First-principles data

Within r²SCAN+rVV10, InGaSe2 in P3m1 (remark: doubtful: it includes the strain energy of another functional's geometry) is found to have a formation energy from the elements of -0.64 eV/atom. Within PBE, KLaZr2O6 in No. 225 is found to have a formation energy from the elements of -3.11 eV/atom. MgAg2SiS4 in No. 1 was studied in MACE-MPA-0 (machine-learned potential), where its formation energy from the elements equals -0.63 eV/atom. Within r2SCAN, ordered CuS0.5Se0.5 in No. 156 (remark: doubtful: it includes the strain energy of another functional's geometry) is found to have a formation energy from the elements of -0.22 eV/atom. Within r²SCAN+D3(BJ)-ATM, In5GaN6 in No. 157 is found to have a formation energy from the elements of -0.21 eV/atom. Within PBE, HfZrSi2O8 in Pmm2 (remark: doubtful: it includes the strain energy of another functional's geometry) is found to have a formation energy from the elements of -2.47 eV/atom. Co2Cu in No. 123 was studied in SevenNet-l3i5 (machine-learned potential), where its formation energy from the elements equals 0.69 eV/atom. ordered PbS0.5Se0.5 in No. 227 was studied in PET-OMAD-S (machine-learned potential), where its formation energy from the elements equals -0.54 eV/atom.